Computed values

ZrMo2O8, sheet, +0.8% uniaxial strain in its plane, at right angles to a shortest lattice vector / PBEsol / average electron effective mass: 0.64 m_e
paraelectric LiNbO3 in R-3c / RPBE / average electron effective mass: 0.60 m_e